Computed values

formula; symmetry; theory; ion-clamped dielectric constant; ionic contribution to the dielectric constant; refr. index; Δn; electronic zero-frequency reflectivity R(0); electronic polarizability volume [Å³ per formula unit]
Mg1 O24 Pt3 S6; R3; r²SCAN and HSE06; 3.44; 3.35; 1.85; 0.020; 0.089; 46.9
Cd1 S1 Se4 Zn4; Imm2; r2SCAN meta-GGA; 6.25; 3.25; 2.50; 0.009; 0.184; 35.2